Calculated properties

[RPBE on rescaled r²SCAN geometries] TiSi2 (space group Cmcm), unsupported nanowire of diameter 1.51 nm with its axis along [001], made, modeled as a periodic Ti15Si30 cell of 45 atoms: DOS at E_F = 0.425 states/(eV atom)
[RPBE on rescaled r²SCAN geometries] Ti (space group P6_3/mmc), unsupported nanowire of diameter 1.07 nm with its axis along [0001], made, 24 atoms/cell (remark: functionals differ widely on its moments): DOS at E_F = 1.03 states/(eV atom)
[PBEsol on rescaled r²SCAN geometries] HfSi2 (space group Cmcm), isolated 2.43 nm thick (010) slab, 16 atomic layers thick, Si surface and Hf subsurface layers on each side, 2.10 Å apart before relaxation: DOS at E_F = 0.291 states/(eV atom)
[r²SCAN] MoP (space group P-6m2), free-standing 0.84 nm thick (10-10) film, 6 atomic layers, unlike faces with the top one P-terminated, with 9.7 O atoms/nm² adsorbed in an ordered layer on the top face: electronic density of states D(E_F) per atom of the conducting material = 0.438 states/(eV atom)
[LDA on PBEsol geometries] CuAl2 (space group I4/mcm), random distribution of S on the Al sublattice, 9% of Al sites, equivalent to 6.2 per 100 total lattice sites (remark: many defects may have changed form on relaxing): DOS at E_F = 0.30 states/(eV atom)
[PBEsol] WC (space group P-6m2), random distribution of Ti on the W sublattice, 6% of W sites, equivalent to 2.9 per 100 total lattice sites: DOS at E_F = 0.23 states/(eV atom)
[RPBE on rescaled r²SCAN geometries] CoSi (space group P2_13), unsupported nanowire of diameter 1.35 nm with its axis along [110], made, modeled as a periodic Co42Si42 cell of 84 atoms: DOS at E_F = 0.564 states/(eV atom)
[r²SCAN on PBEsol geometries] amorphous phase of W48Si12C40, from a melt-quench simulation (remark: some light atoms bonded to each other; a learned potential made the glass): DOS at E_F = 0.37 states/(eV atom)